Calculated properties

Task: estimate the PBEsol result for Mg2Pb3SSe4 (space group R3m).
Answer: harmonic average of the effective mass of holes over crystal directions 0.991 mₑ

Task: estimate the HLE16 result for SiP2O6F2 (space group P-3) (-0.75% equibiaxial strain in (0001)) (remark: doubtful).
Answer: harmonic average of the effective mass of holes over crystal directions 3.427 mₑ

Q: What does PBEsol+D3(BJ) give for KInC2O6 (space group R-3) (remark: doubtful)?
A: The harmonic average of the effective mass of holes over crystal directions is 3.617 mₑ.

Q: What does r²SCAN give for Hf2ZrGeO8 (space group Pm)?
A: The harmonic average of the effective mass of holes over crystal directions is 2.898 mₑ.

Task: estimate the PBEsol result for ScHfNO2 (space group I212121) (+1% biaxial strain in the (001) plane).
Answer: harmonic average of the effective mass of holes over crystal directions 0.953 mₑ, E_strain 2.934 meV/atom and average in-plane normal stress (+ tensile, − compressive) 4.104 GPa

Q: What does PBEsol give for Rb2CaMgSb2 (space group P-4m2) (+1% [001] uniaxial strain, lateral dimensions fixed) (remark: doubtful)?
A: The harmonic average of the effective mass of holes over crystal directions is 0.811 mₑ.

Q: What does LDA give for Ga2Al4P3As3 (space group Pm) (-1.5% biaxial strain in the (001) plane)?
A: The harmonic average of the effective mass of holes over crystal directions is 0.247 mₑ.

Task: estimate the PBEsol result for HgF2 (space group Pnma) (remark: doubtful: two programs disagree under PBEsol).
Answer: harmonic average of the effective mass of holes over crystal directions 4.790 mₑ

Q: What does r²SCAN give for SrRhO6Br (space group P312)?
A: The harmonic average of the effective mass of holes over crystal directions is 1.956 mₑ.

Q: What does rVV10 give for C17H13F3O5S (space group P-1) (P = 2 GPa)?
A: The harmonic average of the effective mass of holes over crystal directions is 1.715 mₑ.

Task: estimate the TASK result for C22H14N2 (space group P21/c) (P = 4 GPa).
Answer: harmonic average of the effective mass of holes over crystal directions 1.877 mₑ

Task: estimate the r²SCAN result for BaLuTe2Cl (space group P4/mmm).
Answer: harmonic average of the effective mass of holes over crystal directions 0.375 mₑ, polycrystalline shear modulus in the Voigt-Reuss-Hill approximation 24.00 GPa, VRH Young's modulus 60.77 GPa, elastic stiffness coefficient c11 89.48 GPa and elastic stiffness coefficient c12 23.85 GPa

Q: What does TASK give for CdS (space group R-3m)?
A: The harmonic average of the effective mass of holes over crystal directions is 1.370 mₑ.
In the lab, CdS (wurtzite, zincblende) shows a hole mass of 0.8 m_e (300 K).

Task: estimate the PBEsol result for chalcopyrite-type CuPN2.
Answer: harmonic average of the effective mass of holes over crystal directions 1.743 mₑ

Q: What does r²SCAN give for BaSr2CaS4 (space group Cmmm)?
A: The harmonic average of the effective mass of holes over crystal directions is 0.570 mₑ.

Q: What does TASK give for KTlCdHfS4 (space group I222) (remark: doubtful)?
A: The harmonic average of the effective mass of holes over crystal directions is 1.153 mₑ.